Simulation summary

HBr-mediated Ga–P bond scission in the GaP model cluster GaCl2(H2O)-PH2 in water, 3 additional explicit water molecules, 1 M preassociated etchant, incoming ligand binds to the metal first
functional: ωB97M-V/SMD//B3LYP-D4
remark: this method missed its lab check; includes the metal's uptake of water; the metal may hold too few waters
ΔG_INT1 vs. separate reactants (bond unbroken, no new ligand other than H2O on the metal, 25 °C): -5.2 kJ mol⁻¹

breaking of the In-O bond in a cluster model of In2O3, In(OH)2(H2O)-OIn(OH)2(H2O), by HF with H3O⁺ participation in the aqueous phase, 3 additional explicit water molecules, 1 M preassociated etchant, incoming ligand binds to the metal first
functional: r2SCAN-D4/SMD//B3LYP-D4
remark: this method missed its lab check; a structure keeps a stray imaginary mode; includes the metal's uptake of water; the metal may hold too few waters; forms with a further bridge, which can be much lower, were left out
Gibbs free energy at 25 °C of intermediate Int1 (after the metal binds a new ligand other than water, before bond cleavage) referenced to the infinitely separated reactants: -151.0 kJ mol⁻¹